r²SCAN gives Ca2CuIn3 (#8) a G of 29 GPa and an elastic modulus (E) of 72 GPa.
r²SCAN predicts that the (02-21) face of Mg2CoZn3 (#166) has a work function Φ of 4.0 eV.
r²SCAN+rVV10 gives Ca5Al2Bi6 (#55) a cell volume per atom of 31 Å³/atom.
r²SCAN gives the (2 1 0) face of Cu4TeS3 (#31) a work function Φ of 5.8 eV.
r²SCAN, for the best-conducting or the mean polarisation gives Hf6PtAl2 (#189) (remark: above a zero of ε1 at 1.81 eV that is too damped to count) a lowest plasmon energy (best-conducting or mean polarization) of 16.06 eV.
r²SCAN+rVV10, from the Fermi surface gives L10 PdCd an average plasma frequency of 7.22 eV.
r²SCAN+rVV10 gives LiPd2Sb (#225) a total magnetic moment per atom of 0.0 Bohr magnetons per atom.
r²SCAN predicts that Sc2ZrN3 (#164) (spin-orbit: if heavy) has a logarithmic average phonon frequency ω_log in r2SCAN, including any spin-orbit correction of 40.9 meV, a clean-limit λ_L (r2SCAN, SOC-corrected where applicable) of 47 nm, a ξ_0 (clean limit, r2SCAN + any SOC correction) of 1411 nm, an electron–phonon coupling constant times mean square phonon energy (r2SCAN, including any spin–orbit correction) of 857 meV² and a depairing critical current density in the clean limit of 3.2 MA/cm².
r²SCAN predicts that the (0001) face of CuFeO3 (#148) has a surface energy σ of 0.8 J m-2.
r²SCAN gives CaRuO4 (P-1) an enthalpy of formation of -1.8 eV/atom.
vdW-DF-cx gives Ba2Bi2Te5 (#164) a volumetric mass density of 6.57 g/cm3 and a decomposition energy (negative if stable) of 59 meV/atom.
Boltzmann equation in r²SCAN+U gives Cu2MgSiO5 (#12) (temperature: 300) (remark: without scattering by spins) an isotropically averaged lattice contribution to the thermal conductivity at 300 K (DFT+U, r2SCAN functional) of 6.52 W m⁻¹ K⁻¹, a smallest principal value of the lattice thermal conductivity tensor at 300 K from the Boltzmann transport equation with r²SCAN+U of 4.02 W m⁻¹ K⁻¹ and a κ_lat anisotropy ratio (max/min) at 300 K from BTE calculations using r2SCAN with a Hubbard U correction of 2.56.
r²SCAN gives the (11-20) surface of La3CSb (P63/mmc) a work function Φ of 2.8 eV.
HSE gives Na2AuAs (Cmcm) (carriers: holes) a smallest principal hole effective mass (HSE06) of 0.13 m₀, a largest eigenvalue of the HSE06 hole effective mass tensor of 2.36 m₀, an assured HSE06 hole DOS effective mass of 0.60 m₀, a HSE06 hole complexity factor of 9.4, an assured N_v*K* for holes (HSE06) of 1.3 and a smallest HSE06-calculated vertical energy distance from the hole band to the next band near the VB edge of 0.20 eV.
r²SCAN predicts that Fe2CoB2 (#65) has a total magnetic moment per atom of 1.3 Bohr magnetons per atom.
r²SCAN+rVV10 gives chalcopyrite-type BeSiP2 a volumetric mass density of 2.48 g/cm3, a decomposition energy (negative if stable) of -153 meV/atom and a cohesive energy E_c of 4.40 eV/atom.
r²SCAN+rVV10 gives monoclinic Cu2GeS3 (Cc) a G of 37 GPa and an elastic modulus (E) of 97 GPa.
r²SCAN+rVV10 predicts that LiBeB (P21/m) has an enthalpy of formation of -0.1 eV/atom.
Meep, on r²SCAN+rVV10 predicts that NiAsSe (#198) has a 248 nm extinction ratio as a wire-grid polarizer of 27.2 dB and a wire grid polarizer transmission (248 nm) of 46 %.
r²SCAN with independent particles and HSE06's gap predicts that Sr2DyTaO6 (#14) (gap: HSE06, wavelength: 470, thickness: 500) has a polarization-dependent absorption edge shift of 0.07 eV, a linear absorption coefficient at a wavelength of 470 nm of 0.00 per μm, a photovoltaic efficiency limit for an absorber thickness of 500 nm of 0.0 %, a high-frequency dielectric constant ε_∞ in the independent-particle approximation of 3.83 and an Abbe number of 39.3.
r²SCAN predicts that the (1 0 0) face of Sc4NiRh (#97) has a work function Φ of 2.6 eV.
Ziman's formula (on r²SCAN's electron-phonon coupling, with PBEsol's spin-orbit correction) gives HfZrN2 (#166) a phonon-limited TCR at 300 K (r2SCAN, including any SOC correction) of 0.409 % per K.
Boltzmann equation in r²SCAN, with Rb's mass set to 300 predicts that Rb2PtC2 (#164) (temperature: 300, grain: 20, mass of: Rb, mass: 300.0) has an average lattice thermal conductivity at 300 K for a grain size of 20 nm (BTE, r2SCAN, atomic mass of one element modified) of 3.69 W m⁻¹ K⁻¹.
LDA gives MgB4 (#62) a G of 118 GPa and an elastic modulus (E) of 288 GPa.